DFT results

rev-vdW-DF2 gives the sublimation 1/2 Cu2(C11H23N2O)2(s) → CuC11H23N2O(g) (C11H23N2O has SMILES CC(C)N=C([N-]C(C)C)OC(C)(C)C) (molecular crystal, space group Pbca, 4 formula units per primitive cell) (remark: this method missed its lab check on differences between like compounds; probably too high, as the crystal has no thermal expansion or disorder) a ΔS_sub(298 K, 1 bar) of 262 J/(mol K).

rev-vdW-DF2 predicts that the formation of one gas-phase Sn2Cl4 molecule from 2 formula units of solid SnCl2 (chain structure, space group Pnma, 4 formula units per primitive cell) (remark: this method missed its lab check on differences between like compounds; probably too high, as the crystal has no thermal expansion or disorder; the crystal's vibrations may need more k-points) has a ΔS_sub(298 K, 1 bar) of 198 J/(mol K).

rev-vdW-DF2 gives the sublimation Cu2(C7H12N3)2(s) → Cu2(C7H12N3)2(g) (C7H12N3 has SMILES C1CN=C2[N-]CCCN2C1) (2 formula units per primitive cell of the P21/c molecular crystal) (remark: this method missed its lab check on differences between like compounds; probably too high, as the crystal has no thermal expansion or disorder; a very soft mode may overstate the entropy and pressure) a ΔS_sub(298 K, 1 bar) of 240 J/(mol K).

rev-vdW-DF2 predicts that the sublimation 1/3 Ga3(NMe2)3H6(s) → GaC2H8N(g) (4 formula units per primitive cell of the P21/c molecular crystal) (remark: this method missed its lab check on differences between like compounds; probably too high, as the crystal has no thermal expansion or disorder) has a ΔS_sub(298 K, 1 bar) of 191 J/(mol K).

rev-vdW-DF2 gives the direct conversion of solid ZnCl2 into ZnCl2 vapor (framework structure, space group Pna21, 4 formula units per primitive cell) (remark: this method missed its lab check on differences between like compounds; probably too high, as the crystal has no thermal expansion or disorder) a ΔS_sub(298 K, 1 bar) of 165 J/(mol K).

rev-vdW-DF2 predicts that the sublimation 1/2 Ga2(mmp)2(Me)4(s) → GaC7H17O2(g) (molecular crystal, space group P21/c, 2 formula units per primitive cell, hypothetical packing copied from the In analogue) (remark: this method missed its lab check on differences between like compounds; probably too high, as the crystal has no thermal expansion or disorder) has a ΔS_sub(298 K, 1 bar) of 224 J/(mol K).

rev-vdW-DF2 predicts that solid Zr(C8H16NO)4 (C8H16NO has SMILES CC(C)N=C([O-])C(C)(C)C) (molecular crystal, space group Cc, 2 formula units per primitive cell) (remark: this method missed its lab check on differences between like compounds; probably too high, as the crystal has no thermal expansion or disorder) has a ΔS_sub(298 K, 1 bar) of 257 J/(mol K).

rev-vdW-DF2 predicts that Ru(C5H5)(CO)2Cl in the solid state (4 formula units per primitive cell of the P21/c molecular crystal) (remark: this method missed its lab check on differences between like compounds; probably too high, as the crystal has no thermal expansion or disorder) has a ΔS_sub(298 K, 1 bar) of 202 J/(mol K).